compound, symmetry, system, method, remark, relative energy E_rel vs. the CuPt-type polymorph [meV/atom]
L10 FePd, P4/mmm, -, GGA-PBEsol, doubtful: it includes the strain energy of another functional's geometry, -75.75
CoPt, Pm-3m, -, GGA-PBEsol, doubtful: it includes the strain energy of another functional's geometry, 135.0
TiIn, Pm-3m, -, LDA, doubtful: it includes the strain energy of another functional's geometry, -28.06
γ-TiAl, P4/mmm, -, PET-OMat-S (machine-learned potential), -, -200.0
NiCu, P-6m2, -, vdW-DF-C09, doubtful: it includes the strain energy of another functional's geometry, 14.44
TiMg, P4/mmm, -, EAM (force field), -, 57.57
NiPt, Pm-3m, -, SevenNet-0 (machine-learned potential), -, -27.34
CsCl-type MgSc, -, CsCl-type input structure, PET-OMat-S (machine-learned potential), -, -56.49
B2 TiCu, Pm-3m, started as P4/mmm, r²SCAN, doubtful: it includes the strain energy of another functional's geometry, -238.7
L10 NiFe, -, optimized from a Cmmm geometry, MEAM (force field), -, -54.57
HfZr, P-6m2, -, GGA-PBE, doubtful: it includes the strain energy of another functional's geometry, -62.96